{"formula": "initially bare Si(100), with buckled dimers (p(2×2)), after adsorbing 5.1 Br per nm²", "case": "1.18 nm² cell", "xc": "r²SCAN+rVV10", "remark": "from a provisional projection", "⟨ICOHP⟩ of Br–Si bonds, added Br bound to 1 Si [eV]": -6.43, "average Br–Si ICOBI of added Br atoms coordinated to 1 Si": 0.94}